First-principles data

Formula, Case, Method, Remark, "log10 of the equilibrium fractional coverage by the intact molecule at 250 °C, ignoring reactions"
a-HfO₂ (6.7 OH/nm²), "bis(cyclopentadienyl)dimethylhafnium adsorbed on a full inhibitor layer of bis(dimethylamino)dimethylsilane (bound by SiMe2(NMe2)2 + H* → SiC4H12N* + C2H7N; 1.7 per nm²), less one molecule per cell,, A = 1.19 nm², P = 10 Pa", transition-state theory on HSE06-D3(BJ)//r2SCAN+rVV10, not checked against measurements; one patch of a glass that a learned potential made; with estimated vibrations, -0.9
a-Si₃N₄ slab terminated by NH₂ (4.3 nm⁻²) and NH (4.3 nm⁻²), "bis(dimethylamino)dimethylsilane adsorbed, A = 1.16 nm², P = 10 Pa", transition-state theory on HSE06-D3(BJ)//r2SCAN+rVV10, not checked against measurements; one patch of a glass that a learned potential made; the slab has a lower form, -7.2
a-SiO₂ (4.1 OH/nm²), "tetrakis(dimethylamido)hafnium adsorbed on a full inhibitor layer of tris(dimethylamino)(methyl)silane (bound by SiMe(NMe2)3 + H* → SiC5H15N2* + C2H7N; 1.4 per nm²), less one molecule per cell,, A = 1.45 nm², P = 10 Pa", transition-state theory on ωB97M-V//r2SCAN+rVV10, not checked against measurements; one patch of a glass that a learned potential made; the slab has a lower form; with estimated vibrations, -4.0
bare Ru(0001) surface, "(1-ethyl-1,4-cyclohexadiene)(ethylbenzene)ruthenium adsorbed, A = 1.01 nm², P = 10 Pa", transition-state theory on rev-vdW-DF2//r2SCAN+rVV10, this method missed its lab check on desorption; crowded by its periodic images; the adsorbed molecule has a nearly broken bond, 0.0